FeRu₂Ta [Fm3̄m] / PBEsol / D(E) averaged from about 0.2 eV below to about 0.2 eV above EF 0.626 states/eV per atom / mean Fermi velocity ⟨vF⟩ 3.323 10⁵ m/s / spin polarization near the Fermi level -20.09 % / polycrystalline shear modulus in the Voigt-Reuss-Hill approximation 110.2 GPa / Young's modulus (Voigt–Reuss–Hill average) 289.5 GPa / single-crystal elastic constant C11 378.7 GPa
CMoSnTi [Pmm2], at 6 gigapascals / LDA / average volume per atom 16.0 Å³ per atom